First-principles data

F6 Li1 Mn1 V1 (space group P321, #150) by r2SCAN+U => net magnetization 0.33 μ_B/atom
La2 Rh4 Sb3 Te1 (space group P$\bar{4}$m2, #115) by r2SCAN => net magnetization 0.00 μ_B/atom
La2 Mn1 Pt4 Sn3 (space group P$\bar{4}$m2, #115) by r2SCAN => net magnetization 0.00 μ_B/atom
Li1 Na2 O6 Pt2 (space group C2/m, #12) by r2SCAN => net magnetization 0.09 μ_B/atom
Rb3RhCl7 (space group P4/mbm) by r2SCAN+rVV10 => net magnetization 0.00 μ_B/atom
Am1 Ba2 Na1 O6 (space group Fm$\bar{3}$m, #225) by r2SCAN => net magnetization 0.00 μ_B/atom
Ce1 Na3 O6 Y2 (space group C2/m, #12) by r2SCAN+U => net magnetization 0.08 μ_B/atom
Cu3OsCl8 (space group C222) by r2SCAN => net magnetization 0.25 μ_B/atom
Au14 Cr1 Sb1 (space group Amm2, #38) by r2SCAN => net magnetization 0.00 μ_B/atom
Co1 Lu1 O3 Rb1 (space group Cmcm, #63) by r2SCAN+U => net magnetization 0.00 μ_B/atom
Co1 Ir1 Ti2 (space group P4/mmm, #123) by r2SCAN => net magnetization 0.44 μ_B/atom
Al1 Co3 (space group Cmcm, #63) by r2SCAN => net magnetization 1.23 μ_B/atom
Cl8 K1 Pb2 U1 (space group P2/m, #10) by r2SCAN+U => net magnetization 0.25 μ_B/atom
Ir1 Mn2 Pt5 (space group Pbam, #55) by r2SCAN => net magnetization 1.06 μ_B/atom
Co2 Ge1 Zn2 (space group P4/mbm, #127) by r2SCAN => net magnetization 0.00 μ_B/atom
Ir1 Li1 Pu1 (space group P4/nmm, #129) by r2SCAN => net magnetization 0.00 μ_B/atom